La18Ni12O41 in Cm | r2SCAN+U | formation energy from the elements -2.82 eV atom⁻¹
BaSbO3 in R-3 | r2SCAN | formation energy from the elements -2.20 eV atom⁻¹
LuWO4 in P2/c | r2SCAN+U+rVV10 | formation energy from the elements -2.97 eV atom⁻¹
ScInTe3 in C2/m | r2SCAN+rVV10 | formation energy from the elements -0.87 eV atom⁻¹
Hf2ZrSnN in Cmcm | r2SCAN | formation energy from the elements -1.05 eV atom⁻¹
brownmillerite (Ca2FeAlO5) | r2SCAN | formation energy from the elements -2.87 eV atom⁻¹ [measured: formation enthalpy -5080 kJ/mol for Ca4Al2Fe2O10 (298 K)]
Ca7Ce8CrRe8H48 in F-43m | r2SCAN | formation energy from the elements -0.56 eV atom⁻¹
Nd3Ru2B2N3 in I4/mmm | r2SCAN | formation energy from the elements -1.15 eV atom⁻¹
Th5Ge3 in P6_3/mcm | r2SCAN | formation energy from the elements -0.65 eV atom⁻¹
Ca2Ir in I4/mcm | r2SCAN | formation energy from the elements -0.32 eV atom⁻¹
Lu2O2(O2) in C2/m | HSE06 | formation energy from the elements -3.02 eV atom⁻¹
Hf6ON2 in P-31m | r2SCAN | formation energy from the elements -1.52 eV atom⁻¹